a learned potential, on a structure that the potential relaxed and DFT didn't predicts that RuNbO4 (space group I41md) has a volume by a learned potential, on a structure that it relaxed and DFT didn't of 11.02 Å³ per atom, a formation energy by a learned potential, on a structure that it relaxed and DFT didn't of -2.053 eV per atom and an energy above rivals by a learned potential, on a structure that it relaxed and DFT didn't of 19 meV per atom. a learned potential, on a structure that the potential relaxed and DFT didn't gives intermetallic CsPt$_3$Ga$_4$ (space group P4/mmm, no. 123) a volume by a learned potential, on a structure that it relaxed and DFT didn't of 21.60 Å³ per atom, a formation energy by a learned potential, on a structure that it relaxed and DFT didn't of -0.394 eV per atom and an energy above rivals by a learned potential, on a structure that it relaxed and DFT didn't of 193 meV per atom. a learned potential, on a structure that the potential relaxed and DFT didn't predicts that BaYGaTaN$_3$ (space group P2$_1$/m, no. 11) has a volume by a learned potential, on a structure that it relaxed and DFT didn't of 17.55 Å³ per atom, a formation energy by a learned potential, on a structure that it relaxed and DFT didn't of -1.253 eV per atom and an energy above rivals by a learned potential, on a structure that it relaxed and DFT didn't of 50 meV per atom. a learned potential, on a structure that the potential relaxed and DFT didn't predicts that the tin niobium sulfide SnNb$_2$S$_4$ (space group R32, no. 155) has a volume by a learned potential, on a structure that it relaxed and DFT didn't of 19.95 Å³ per atom, a formation energy by a learned potential, on a structure that it relaxed and DFT didn't of -1.057 eV per atom and an energy above rivals by a learned potential, on a structure that it relaxed and DFT didn't of 60 meV per atom. a learned potential, on a structure that the potential relaxed and DFT didn't predicts that LiGaTiO4 (space group R3) has a volume by a learned potential, on a structure that it relaxed and DFT didn't of 12.96 Å³ per atom, a formation energy by a learned potential, on a structure that it relaxed and DFT didn't of -2.691 eV per atom and an energy above rivals by a learned potential, on a structure that it relaxed and DFT didn't of 79 meV per atom. a learned potential, on a structure that the potential relaxed and DFT didn't gives the magnesium ruthenium telluride Mg$_2$RuTe$_3$ (space group P$\bar{3}$1m, no. 162) a volume by a learned potential, on a structure that it relaxed and DFT didn't of 22.98 Å³ per atom, a formation energy by a learned potential, on a structure that it relaxed and DFT didn't of -0.597 eV per atom and an energy above rivals by a learned potential, on a structure that it relaxed and DFT didn't of 227 meV per atom. a learned potential, on a structure that the potential relaxed and DFT didn't predicts that intermetallic Y$_3$Zr$_2$Pt$_3$ (space group P6$_3$/mcm, no. 193) has a volume by a learned potential, on a structure that it relaxed and DFT didn't of 21.50 Å³ per atom, a formation energy by a learned potential, on a structure that it relaxed and DFT didn't of -0.969 eV per atom and an energy above rivals by a learned potential, on a structure that it relaxed and DFT didn't of 25 meV per atom. a learned potential, on a structure that the potential relaxed and DFT didn't predicts that Li$_2$Cd$_3$SiS$_6$ (space group P31m, no. 157) has a volume by a learned potential, on a structure that it relaxed and DFT didn't of 22.27 Å³ per atom, a formation energy by a learned potential, on a structure that it relaxed and DFT didn't of -1.002 eV per atom and an energy above rivals by a learned potential, on a structure that it relaxed and DFT didn't of 41 meV per atom. a learned potential, on a structure that the potential relaxed and DFT didn't predicts that the gallium tungsten nitride Ga$_2$WN$_4$ (space group R$\bar{3}$, no. 148) has a volume by a learned potential, on a structure that it relaxed and DFT didn't of 13.72 Å³ per atom, a formation energy by a learned potential, on a structure that it relaxed and DFT didn't of -0.336 eV per atom and an energy above rivals by a learned potential, on a structure that it relaxed and DFT didn't of 191 meV per atom. a learned potential, on a structure that the potential relaxed and DFT didn't predicts that AuReN2 (space group P63/mmc) has a volume by a learned potential, on a structure that it relaxed and DFT didn't of 11.53 Å³ per atom, a formation energy by a learned potential, on a structure that it relaxed and DFT didn't of 0.166 eV per atom and an energy above rivals by a learned potential, on a structure that it relaxed and DFT didn't of 190 meV per atom. a learned potential, on a structure that the potential relaxed and DFT didn't gives the beryllium aluminum carbide BeAl$_2$C$_2$ (space group P6$_3$/mmc, no. 194) a volume by a learned potential, on a structure that it relaxed and DFT didn't of 10.06 Å³ per atom, a formation energy by a learned potential, on a structure that it relaxed and DFT didn't of -0.163 eV per atom and an energy above rivals by a learned potential, on a structure that it relaxed and DFT didn't of 135 meV per atom. a learned potential, on a structure that the potential relaxed and DFT didn't predicts that the cesium strontium osmium arsenide CsSrOs$_4$As$_4$ (space group P4/mmm, no. 123) has a volume by a learned potential, on a structure that it relaxed and DFT didn't of 21.73 Å³ per atom, a formation energy by a learned potential, on a structure that it relaxed and DFT didn't of -0.233 eV per atom and an energy above rivals by a learned potential, on a structure that it relaxed and DFT didn't of 214 meV per atom. a learned potential, on a structure that the potential relaxed and DFT didn't predicts that the gallium titanium oxide GaTi$_4$O$_3$ (space group P$\bar{3}$m1, no. 164) has a volume by a learned potential, on a structure that it relaxed and DFT didn't of 12.91 Å³ per atom, a formation energy by a learned potential, on a structure that it relaxed and DFT didn't of -1.910 eV per atom and an energy above rivals by a learned potential, on a structure that it relaxed and DFT didn't of 296 meV per atom. a learned potential, on a structure that the potential relaxed and DFT didn't gives the calcium aluminum vanadium oxide Ca$_5$Al$_6$V$_4$O$_{24}$ (space group I4$_1$22, no. 98) a volume by a learned potential, on a structure that it relaxed and DFT didn't of 11.33 Å³ per atom, a formation energy by a learned potential, on a structure that it relaxed and DFT didn't of -3.145 eV per atom and an energy above rivals by a learned potential, on a structure that it relaxed and DFT didn't of 34 meV per atom. a learned potential, on a structure that the potential relaxed and DFT didn't gives the strontium copper palladium oxide Sr$_7$Cu$_{24}$PdO$_{32}$ (space group Cmm2, no. 35) a volume by a learned potential, on a structure that it relaxed and DFT didn't of 13.00 Å³ per atom, a formation energy by a learned potential, on a structure that it relaxed and DFT didn't of -1.237 eV per atom and an energy above rivals by a learned potential, on a structure that it relaxed and DFT didn't of 55 meV per atom. a learned potential, on a structure that the potential relaxed and DFT didn't predicts that Ca4BeSi3 (space group Imm2) has a volume by a learned potential, on a structure that it relaxed and DFT didn't of 23.49 Å³ per atom, a formation energy by a learned potential, on a structure that it relaxed and DFT didn't of -0.390 eV per atom and an energy above rivals by a learned potential, on a structure that it relaxed and DFT didn't of 71 meV per atom. a learned potential, on a structure that the potential relaxed and DFT didn't gives the ytterbium mercury antimonide Yb$_5$Hg$_4$Sb$_2$ (space group P$\bar{3}$m1, no. 164) a volume by a learned potential, on a structure that it relaxed and DFT didn't of 28.13 Å³ per atom, a formation energy by a learned potential, on a structure that it relaxed and DFT didn't of -0.740 eV per atom and an energy above rivals by a learned potential, on a structure that it relaxed and DFT didn't of 82 meV per atom. a learned potential, on a structure that the potential relaxed and DFT didn't gives intermetallic Cu$_4$Ag$_4$Al$_3$ (space group I4/mmm, no. 139) a volume by a learned potential, on a structure that it relaxed and DFT didn't of 14.27 Å³ per atom, a formation energy by a learned potential, on a structure that it relaxed and DFT didn't of -0.085 eV per atom and an energy above rivals by a learned potential, on a structure that it relaxed and DFT didn't of 52 meV per atom. a learned potential, on a structure that the potential relaxed and DFT didn't predicts that the holmium scandium selenide Ho$_3$Sc$_4$Se$_2$ (space group I4/mmm, no. 139) has a volume by a learned potential, on a structure that it relaxed and DFT didn't of 25.15 Å³ per atom, a formation energy by a learned potential, on a structure that it relaxed and DFT didn't of -0.833 eV per atom and an energy above rivals by a learned potential, on a structure that it relaxed and DFT didn't of 64 meV per atom. a learned potential, on a structure that the potential relaxed and DFT didn't predicts that the magnesium titanium oxide Mg$_2$TiO$_3$ (space group R3m, no. 160) has a volume by a learned potential, on a structure that it relaxed and DFT didn't of 9.32 Å³ per atom, a formation energy by a learned potential, on a structure that it relaxed and DFT didn't of -2.879 eV per atom and an energy above rivals by a learned potential, on a structure that it relaxed and DFT didn't of 124 meV per atom. a learned potential, on a structure that the potential relaxed and DFT didn't gives intermetallic Hf$_3$Os$_4$Sn (space group P4/mmm, no. 123) a volume by a learned potential, on a structure that it relaxed and DFT didn't of 16.82 Å³ per atom, a formation energy by a learned potential, on a structure that it relaxed and DFT didn't of -0.530 eV per atom and an energy above rivals by a learned potential, on a structure that it relaxed and DFT didn't of 14 meV per atom. a learned potential, on a structure that the potential relaxed and DFT didn't predicts that intermetallic FePdAl$_2$ (space group P4/mmm, no. 123) has a volume by a learned potential, on a structure that it relaxed and DFT didn't of 12.80 Å³ per atom, a formation energy by a learned potential, on a structure that it relaxed and DFT didn't of -0.591 eV per atom and an energy above rivals by a learned potential, on a structure that it relaxed and DFT didn't of 41 meV per atom. a learned potential, on a structure that the potential relaxed and DFT didn't predicts that the rhenium boride Re$_5$B$_6$ (space group P6$_3$/mmc, no. 194) has a volume by a learned potential, on a structure that it relaxed and DFT didn't of 10.04 Å³ per atom, a formation energy by a learned potential, on a structure that it relaxed and DFT didn't of -0.345 eV per atom and an energy above rivals by a learned potential, on a structure that it relaxed and DFT didn't of -3 meV per atom. a learned potential, on a structure that the potential relaxed and DFT didn't predicts that the iron cobalt arsenide Fe$_3$Co$_3$As (space group R3m, no. 160) has a volume by a learned potential, on a structure that it relaxed and DFT didn't of 12.54 Å³ per atom, a formation energy by a learned potential, on a structure that it relaxed and DFT didn't of -0.045 eV per atom and an energy above rivals by a learned potential, on a structure that it relaxed and DFT didn't of 118 meV per atom.